Calculated properties

Crystal, System, Method, Remark, Result
a-WO3 with 4.1 OH/nm² (W native oxide model), "reaction Ru(C6H6)(chd) → C12H13Ru* + H* (by C-H scission; Ru(C6H6)(chd) = (benzene)(1,3-cyclohexadiene)ruthenium), 1.46 nm² supercell, gas pressure 10 Pa", transition-state theory on r²SCAN+rVV10, "this method missed its lab check on sticking probabilities; a lower path may exist; one patch of a glass that a learned potential made; the product can fall back, so it assumes a further step that takes 1 s; with estimated vibrations", "log10 of the net rate per site in s⁻¹, ignoring competing reactions (150 °C) -16.6; log10 of the net rate per site in s⁻¹, ignoring competing reactions (250 °C) -16.4; log10 of the net rate per site in s⁻¹, ignoring competing reactions (350 °C) -16.2; log10 of the net rate per site in s⁻¹, ignoring competing reactions (450 °C) -16.1"
H/Si(001)-(2×1) (fully covered apart from the reacting sites), "band of the antisymmetric B-H stretch of BH2 bonded to Ge and Si (one mode per cell) at the reacting site after the step B2H6(g) → BH3* + BH3(g) (at the two atoms of one dimer (bare Si and bare Ge)), A_cell = 2.4 nm²", rev-vdW-DF2, not checked against measurements; the product may have lower forms, "infrared intensity (per cell, field normal to the surface) 0.0 km/mol"
"In2O3:Cl (Ia-3, [Cl] = 9.5×10²⁰ cm⁻³, 2.08% of O sites)", "regularly spaced neutral dopants, constrained to the pristine r2SCAN cell, no SO coupling", r²SCAN, not checked against measurements, "band velocity relative to the undoped band's (corrected for the array's band folding, at the Fermi surface) 0.99; spectral weight kept by the unfolded band (at the Fermi surface) 98 %; share of the band on Cl (at the Fermi surface) 0.9 %; share of the band on the replaced atom before doping (at the Fermi surface) 0.9 %"
H at an interstitial site in amorphous In-Ga oxide (In:Ga = 1:1 at. ratio), -, HSE06 (relaxed in HSE06), a learned potential made the glass; not checked against measurements; only 9 of 32 sites gave a value; in r2SCAN it would probably ionise first at some sites; a larger cell would probably lower r2SCAN's barrier at some sites, "standard deviation over sites of the lowest single-hop barrier (charge -1, from H on metal to a hydroxyl) 0.43 eV"
Al(C2H5)2* on Al/Ir-terminated IrAl(110), -, optB88-vdW//rev-vdW-DF2, the same calculation in rev-vdW-DF2 missed its lab check, "formation energy (against Al(s), CH4(g) and H2(g)) 0.76 eV"
bare Ru(0001) surface, "reaction [C5H7N2]* + Ru(tmm)(CO)3 → [C5H7N2]Ru(tmm)(CO)2* + CO (Ru(tmm)(CO)3 = tricarbonyl(trimethylenemethane)ruthenium) at a full inhibitor layer of 1,3-dimethylimidazol-2-ylidene (bound by IMe → C5H7N2* + ½ H2; 3.8 per nm²), less one molecule per cell,, slab cell with a surface area of 1.57 nm²", optB88-vdW//r²SCAN+rVV10, not checked against measurements, reaction energy (from the separated reactants to the adsorbed products) 0.22 eV; reaction energy (from the separated reactants to the separated products) 1.41 eV
Re(C5H5)(CO)3(cr), "hypothetical molecular crystal built by substitution into the Mn analogue's structure, P21/c, 4 f.u. per primitive cell", rev-vdW-DF2, -, mean Re-C bond length 2.169 Å; shortest intermolecular O-H contact 2.35 Å; shortest intermolecular C-H contact 2.81 Å; shortest intermolecular O-C contact 3.19 Å; shortest intermolecular Re-C contact 4.18 Å
the second transition state in the aqueous cleavage of the Si-N bond of Si(NH2)3-N(CH3)2 (a cluster model of SiCN) by HF with H3O⁺, "3 further explicit waters, etchant at 1 mol/L, its parts already together, associative path; at this point: Si-N breaks", ωB97M-V/SMD//B3LYP-D4, -, Si-N Wiberg bond order (bond to the leaving group) 0.06; intrinsic atomic orbital charge on the central Si 1.87 e; intrinsic atomic orbital charge on the leaving N -0.53 e
"Si-N bond breaking by H2O (H3PO4-assisted, aqueous, Si3N4 cluster model Si(NH2)2(OH)-N(SiH3)2)", "microsolvated by 3 extra waters, 1 mol/L etchant, associative route", ωB97M-V/SMD//B3LYP-D4, this method missed its lab check, "Gibbs energy of the seventh intermediate relative to the separated reactants (adduct, 25 °C) -4.7 kJ/mol; Gibbs energy of the eighth transition state relative to the separated reactants (H transfer, 25 °C) 3.2 kJ/mol; Gibbs energy of the eighth intermediate relative to the separated reactants (adduct, 25 °C) -33.2 kJ/mol; Gibbs energy of the ninth transition state relative to the separated reactants (Si-N breaks, 25 °C) -21.7 kJ/mol; Gibbs energy of the product complex relative to the separated reactants (25 °C) -75.7 kJ/mol"
the gas-phase dissociation Si(OH)(OEt)3⁺ → Si(OEt)3 + OH⁺, -, ωB97M-V//ωB97X-D3(BJ), not checked against measurements, dissociation energy at 0 K 9.51 eV
perovskite polymorph of CaZrO3, "(111) epilayer with 0% biaxial strain, sp. gr. P21/c, pseudocubic a ≤ b ≤ c", PBEsol on r²SCAN+rVV10 geometries, this method missed its lab check, optical permittivity along a 4.62; optical permittivity along b 4.71; optical permittivity along c 4.71
clean TiN(100) surface, "inhibitor layer of dichlorodimethylsilane (bound by SiMe2Cl2 → SiC2H6Cl* + Cl*), slab cell with a surface area of 1.78 nm²", r²SCAN+rVV10, this method missed its lab check on layers' densities and losses; its electronic state is in doubt, saturation coverage (until sites run out or further molecules gain over 0.5 eV less than the first) 1.7 molecules per nm²